Calculated properties

Calculations on the reaction O-H* + Ru(PhEt)(Et-chd) → O-Ru(Et-chd)(PhEt·H)* (Ru(PhEt)(Et-chd) = (1-ethyl-1,4-cyclohexadiene)(ethylbenzene)ruthenium) on TiN(111), with a full layer of O in the places of the next N, and H on one O in three (0.93 nm² cell) with rev-vdW-DF2//r²SCAN+rVV10 (remark: r2SCAN+rVV10 missed its lab check on barriers; a higher saddle may lie on the way; a structure isn't fully relaxed; crowded by its periodic images) yield an Ea from the adsorbed state of 1.47 eV and a transition-state energy relative to the separated reactants of 0.25 eV. Calculations on the reaction O-H* + MoO2Cl2 → O-MoO2Cl* + HCl on amino-functionalized HfO2(001) (monoclinic phase, μ-NH2 coverage 3.8/nm², μ-OH coverage 3.8/nm²) (1.06 nm² supercell) with optB88-vdW//r²SCAN+rVV10 (remark: r2SCAN+rVV10 missed its lab check on barriers; a lower path may exist; the products lie above the transition state; the saddle may be that of another motion; the slab has a lower form) yield an Ea from the adsorbed state of 0.99 eV and a transition-state energy relative to the separated reactants of -0.70 eV. With HSE06-D3(BJ)//r²SCAN+rVV10, we obtain for the reaction Ru(cymene)(chd·H)* + H2 → RuH(cymene)(chd·H)* + H* (with that H on an atom that held the fragment) on amorphous SiO2 with 4.1 OH/nm² after O-H* + Ru(cymene)(chd) → O-Ru(cymene)(chd·H)* (1.45 nm² supercell) (remark: not checked against measurements; a lower path may exist; one patch of a glass that a learned potential made; the precursor's own reaction is doubtful; the slab has a lower form) an Ea from the adsorbed state of 1.02 eV and a transition-state energy relative to the separated reactants of 0.87 eV.